First-principles data

gas-phase dissociative electron attachment e⁻ + InMe(SiH3) → In(SiH3) + CH3⁻ by r2SCAN-D4//ωB97X-D3(BJ) (remark: not checked against measurements) → Eth (thermochemical, 0 K) 1.37 eV
the gas-phase dissociative electron attachment e⁻ + TaCl(OH) → TaCl + OH⁻ by ωB97M-V//ωB97X-D3(BJ) (remark: not checked against measurements; includes a large, rough spin-orbit shift; a ground state's spin is unsure) → Eth (thermochemical, 0 K) 3.71 eV
gas-phase dissociative electron attachment e⁻ + MoCl3(OiPr) → MoCl3 + OiPr⁻ by r2SCAN-D4//ωB97X-D3(BJ) (remark: not checked against measurements) → Eth (thermochemical, 0 K) 1.82 eV
gas-phase dissociative ionization e⁻ + ZrCp2Cl2 → ZrCp2Cl⁺ + Cl + 2 e⁻ by ωB97M-V//ωB97X-D3(BJ) (remark: not checked against measurements) → Eth (thermochemical, 0 K) 10.47 eV